First-principles data

1. MnIrSe4 in P2/m, no. 10, 193Ir Mössbauer parameters: r2SCAN+rVV10 isomer shift against Ir metal (Ir) -0.62 mm/s
2. IrGe4 in Ccce, no. 68, 193Ir Mössbauer parameters: r2SCAN isomer shift against Ir metal (Ir) 0.12 mm/s
3. NbMn4Ir in F-43m, no. 216, 193Ir Mössbauer parameters: r2SCAN isomer shift against Ir metal (Ir) 0.18 mm/s
4. RuIrO4 in I41md, 193Ir Mössbauer spectrum: r2SCAN isomer shift against Ir metal (Ir) -0.80 mm/s
5. Cu2IrGa in F-43m, no. 216, 193Ir Mössbauer parameters: r2SCAN isomer shift against Ir metal (Ir) -0.14 mm/s, quadrupole splitting (Ir) 0.00 mm/s
6. FeRhIrPd in P4mm, 193Ir Mössbauer spectrum: r2SCAN isomer shift against Ir metal (Ir) 0.65 mm/s
7. CuMg2IrO6 in P21/c, no. 14, 193Ir Mössbauer parameters: r2SCAN isomer shift against Ir metal (Ir) 0.67 mm/s
8. PuNiIr in Imma, 193Ir Mössbauer spectrum: r2SCAN isomer shift against Ir metal (Ir) 1.49 mm/s
9. IrPd2Al3 in P4/mmm, no. 123, 193Ir Mössbauer parameters: r2SCAN isomer shift against Ir metal (Ir) -0.35 mm/s
10. MgIr2Si2 in I4/mmm, no. 139, 193Ir Mössbauer parameters: r2SCAN isomer shift against Ir metal (Ir) -0.03 mm/s
11. SrIrPdAl5 in Imm2, no. 44, 193Ir Mössbauer parameters: r2SCAN isomer shift against Ir metal (Ir) 1.15 mm/s
12. LaIrZnGe2 in I-4m2, no. 119, 193Ir Mössbauer parameters: r2SCAN isomer shift against Ir metal (Ir) -0.48 mm/s
13. Fe5IrPt4 in Pmmm, no. 47, 193Ir Mössbauer parameters: r2SCAN isomer shift against Ir metal (Ir) 0.43 mm/s
14. BiNiIrO6 in P42nm, 193Ir Mössbauer spectrum: r2SCAN isomer shift against Ir metal (Ir) 0.11 mm/s
15. Hf4IrAu in P4/mmm, no. 123, 193Ir Mössbauer parameters: r2SCAN isomer shift against Ir metal (Ir) 1.36 mm/s
16. FeSnIrO6 in P-31c, 193Ir Mössbauer spectrum: r2SCAN isomer shift against Ir metal (Ir) -0.09 mm/s
17. Mg5Ir2AgIn2 in P4/mbm, 193Ir Mössbauer spectrum: r2SCAN isomer shift against Ir metal (Ir) 0.02 mm/s
18. CoIrSn4 in P4/mmm, no. 123, 193Ir Mössbauer parameters: r2SCAN isomer shift against Ir metal (Ir) -0.15 mm/s
19. SrIrPdIn2 in P4/nmm, 193Ir Mössbauer spectrum: r2SCAN isomer shift against Ir metal (Ir) 0.43 mm/s
20. NiIrSb6 in C2/m, 193Ir Mössbauer spectrum: r2SCAN+rVV10 isomer shift against Ir metal (Ir) -0.34 mm/s
21. IrPd2Sb6 in P-31m, no. 162, 193Ir Mössbauer parameters: r2SCAN isomer shift against Ir metal (Ir) -0.66 mm/s
22. HfRhIrIn in I-4m2, no. 119, 193Ir Mössbauer parameters: r2SCAN isomer shift against Ir metal (Ir) 0.07 mm/s
23. Mg2ZrIr2 in Cmmm, no. 65, 193Ir Mössbauer parameters: r2SCAN isomer shift against Ir metal (Ir) 0.76 mm/s
24. V2Ru3Ir in P2/m, no. 10, 193Ir Mössbauer parameters: r2SCAN isomer shift against Ir metal (Ir) 0.97 mm/s